Ag7Al3 (P1), neutral Ag vacancy (site 5 of 7), 30-atom cell, Al-rich | DFT-LDA (remark: doubtful: it includes the strain energy of another functional's geometry) | ΔEf 1.1 eV
tetragonal Ga3InAu4La2 (P-4m2), neutral point defect V_Au (site 3 of 3), 30-atom cell, from the pure elements | mBEEF (remark: doubtful: it includes the strain energy of another functional's geometry) | ΔEf 2.1 eV
tetragonal AlGaRu4Sc2 (P4/mmm), neutral point defect V_Sc (site 2 of 2), 32-atom cell, from the pure elements | HSE06 hybrid DFT (remark: doubtful: it includes the strain energy of another functional's geometry) | ΔEf 2.1 eV
tetragonal MoNb7 (P4/mmm), neutral point defect Mo_Nb (site 2 of 4), 32-atom cell, Nb-rich | PET-OMAD-S (machine-learned potential) | ΔEf 0.1 eV